Computed values

Within r2SCAN, BiCoLa4Sb [Amm2] is found to have a cell volume per atom of 30 Å3/atom.
Within PBEsol, Fe3NbTe4 [P-43m] is found to have a net magnetization of 1.1 Bohr magnetons per atom.
PdRuGe2Si2 [R-3m] was studied in SevenNet-l3i5 (machine-learned potential), where its E_form equals -0.2 eV atom⁻¹.
SnO [Pmn21] (+4.5% shear strain between [100] and [001]) was studied in r²SCAN+D3(BJ), where its electron effective mass equals 0.35 m₀.